[r²SCAN-L] Al3GaP2As2 (Amm2), -1.6% uniaxial strain along [100]: volume = 21.4 Å³/atom
[r2SCAN meta-GGA] PbSi4O9 (C2): volume = 11.1 Å³/atom